First-principles data

Compound & Case & Method & Remark & Energy with respect to bulk rutile (P42/mnm) and gas-phase H$_2$O at 0 K [meV per cation] & ΔE$_{bulk}$ of the parent crystal vs. rutile (P42/mnm) [meV per cation] \\
\hline
freestanding anatase (I41/amd) TiO$_2$ (101) slab with 4 cation layers & 2×1 supercell, 5 H$_2$O adsorbed on each surface per 39 Å² cell & r²SCAN on r²SCAN+rVV10 geometries & not checked against measurements; these methods wrongly put other TiO2 phases below rutile & -323.9 & -42.5 \\